{"formula": "a free-standing (101) film of 8 cation layers cut from polar orthorhombic (Pca21) Hf0.5Zr0.5O2", "case": "polar axis c, Hf and Zr in alternate planes, with 4 H2O taken up on each face per 37 Å² cell", "xc": "r2SCAN+rVV10", "remark": "not checked against measurements; includes the effect of the field from its faces' net charge; it may have no barrier to the lower form; only metastable", "excess stress per surface in the direction of the 5.04 Å cell edge (positive values tensile) [N/m]": -1.32, "excess in-plane normal force per unit width per face perpendicular to the 5.04 Å cell edge (positive in tension) [N/m]": -1.01, "magnitude of the shear component of the excess stress per face along the 5.04 Å axis [N/m]": 0.77}